When a single Zr-for-Al substitution 4.4 Å under the mixed Al–Ir termination of IrAl(110) is calculated with BEEF-vdW on rescaled rev-vdW-DF2 geometries (remark: the same calculation in rev-vdW-DF2 missed its lab check on pure metals), the substitution energy (Zr taken from solid Zr, Al returned to solid Al) is 0.70 eV.

When Al-terminated γ-TiAl(110) with one Al atom replaced by F at a depth of 5.5 Å ((hkl) based on the 4-atom cell, F displaced from the site after relaxation) is calculated with r2SCAN+rVV10 on rescaled rev-vdW-DF2 geometries (remark: the same calculation in rev-vdW-DF2 missed its lab check on pure metals; the slab may have a lower magnetic state), the substitution energy (F taken from gaseous HF minus ½ H2, Al returned to solid Al) is 1.75 eV.

We ran BEEF-vdW on rescaled rev-vdW-DF2 geometries on substitutional Hf at a lattice site 3.9 Å below the stepped Ru(10-15) surface (remark: the same calculation in rev-vdW-DF2 missed its lab check on pure metals) and found that its substitution energy (Hf taken from solid Hf, Ru returned to solid Ru) is -0.95 eV.

We ran r2SCAN+rVV10 on rescaled rev-vdW-DF2 geometries on a substitutional N atom in the top layer of Mo(111) (N displaced from the lattice site after relaxation) (remark: the same calculation in rev-vdW-DF2 missed its lab check on pure metals) and found that its substitution energy (N taken from gaseous NH3 minus 3/2 H2, Mo returned to solid Mo) is -0.19 eV and its segregation energy (from the like site 5.2 Å deep, negative if this site is favored) is -2.94 eV.

We ran rev-vdW-DF2 on Mo in place of one Ni atom 0.7 Å below the Ni-terminated δ-Ni2Si(100) surface (axes b < a < c) (remark: this method missed its lab check on pure metals; the clean slab may be magnetic) and found that its substitution energy (Mo taken from solid Mo, Ni returned to ferromagnetic solid Ni) is 1.90 eV.

When Mg in place of one Rh atom 5.2 Å below the Rh(110) surface is calculated with BEEF-vdW on rescaled rev-vdW-DF2 geometries (remark: the same calculation in rev-vdW-DF2 missed its lab check on pure metals), the substitution energy (Mg taken from solid Mg, Rh returned to solid Rh) is -0.89 eV.

When one N atom replacing one Si atom 2.5 Å under the Si-terminated (112) face of MoSi2 in its tetragonal form is calculated with RPBE on rescaled rev-vdW-DF2 geometries (remark: the same calculation in rev-vdW-DF2 missed its lab check on pure metals; metastable, as a structure with a displaced host atom lies lower), the substitution energy (N taken from gaseous NH3 minus 3/2 H2, Si returned to solid Si) is 3.17 eV and the segregation energy (from the like site 4.4 Å deep, negative if this site is favored) is -1.17 eV.

We ran rev-vdW-DF2 on substitutional Ga on one Si site 1.9 Å below the Si-terminated PtSi(011) surface (indices refer to a cell with b < a < c) (remark: this method missed its lab check on pure metals) and found that its substitution energy (Ga taken from gaseous GaH3 minus 3/2 H2, Si returned to solid Si) is -1.47 eV and its segregation energy (from the like site 5.1 Å deep, negative if this site is favored) is 0.24 eV.

We ran PBEsol on r2SCAN geometries on Pd_Ta substitutional defect in amorphous TaN (avg. over sites) (remark: not checked against measurements; a learned potential made the glass) and found that its substitution energy (against bulk Pd and bulk Ta) is 2.40 eV.

We ran BEEF-vdW on rescaled rev-vdW-DF2 geometries on N in place of one Ir atom in the top plane of the stepped Ir(211) surface (N relaxes off the site) (remark: the same calculation in rev-vdW-DF2 missed its lab check on pure metals) and found that its substitution energy (N taken from gaseous NH3 minus 3/2 H2, Ir returned to solid Ir) is 1.04 eV and its segregation energy (from the like site 4.6 Å deep, negative if this site is favored) is -3.51 eV.

When Ti in place of one Pd atom 2.3 Å below the Pd(111) surface is calculated with r2SCAN+rVV10 on rescaled rev-vdW-DF2 geometries (remark: the same calculation in rev-vdW-DF2 missed its lab check on pure metals), the substitution energy (Ti taken from solid Ti, Pd returned to solid Pd) is -3.77 eV and the segregation energy (from the like site 4.5 Å deep, negative if this site is favored) is -0.25 eV.

We ran BEEF-vdW on rescaled rev-vdW-DF2 geometries on a single B-for-Al substitution in the terminating Al plane of RuAl(100) (remark: the same calculation in rev-vdW-DF2 missed its lab check on pure metals; run without spin, though it may be magnetic) and found that its substitution energy (B taken from gaseous BH3 minus 3/2 H2, Al returned to solid Al) is -0.36 eV and its segregation energy (from the like site 5.8 Å deep, negative if this site is favored) is -1.65 eV.